Simulation summary

La2Y2In2O (space group I4/mmm) by r²SCAN → calculated band gap 0.00 eV
Mo4SnS6Se4 (space group P3m1), at 0.5 GPa by r2SCAN+rVV10 → volume 19.7 Å³ per atom
MgTaCo2 (space group Fm-3m), in the MgTaRu2 lattice by r²SCAN → elastic constant C12 52.86 GPa, elastic constant C44 78.00 GPa, largest spin moment on one atom 1.014 μB, Poisson's ratio (Hill average) 0.199, longitudinal speed of sound in a polycrystal 4.688 km/s, transverse speed of sound in a polycrystal 2.873 km/s
Hf2Pd2GaBi (space group P-4m2) by vdW-DF3-opt1 (remark: doubtful: the gap is so narrow that the bands may be inverted) → mean electron mass 0.33 electron masses